[DFT-PBEsol] tetragonal ErCoGa5 [P4/mmm, tetragonal], neutral vacant Ga site (Va_Ga) (12-fold site), 28-atom cell: spin polarisation near the Fermi level = -62.83 %, largest spin moment on one atom = 2.542 μB
[DFT-r2SCAN] SrFe2OS2 [Pmmn], Ga substituting for Fe, 12.5% Ga (remark: not the ground state): spin polarisation near the Fermi level = -99.80 %, net spin moment of the cell = 27 μB, largest spin moment on one atom = 3.280 μB
[DFT-r2SCAN] rhombohedral Zr2FeAl3 [R-3m, rhombohedral], neutral vacant Fe site (Va_Fe), 24-atom cell: spin polarisation near the Fermi level = 6.70 %, largest spin moment on one atom = 2.635 μB
[r²SCAN+rVV10] tetragonal IrRhCoAl3 [P4mm, tetragonal], (110) facet, 4.2 Å film: spin polarisation near the Fermi level = -4.86 %, largest spin moment on one atom = 1.586 μB